Computed values

LDA gives CuAu-ordered InGaSb2 in P-4m2 an E_f of -0.1 eV per atom.
PBE+U predicts that Cr3NiCdO8 in R-3m, #166 has a highest spin moment of any atom of 2.200 Bohr magnetons.
optB88-vdW gives In2PAs in P-4m2 (remark: without LO-TO splitting) a highest phonon wavenumber at q = 0 (without LO–TO splitting) of 279 cm^-1.
SevenNet-l3i5 (machine-learned potential) predicts that AlScSb2 in P4/mmm, #123 has a lowest Γ-point phonon frequency excluding acoustic modes (imaginary reported as negative) of -55.69 cm^-1.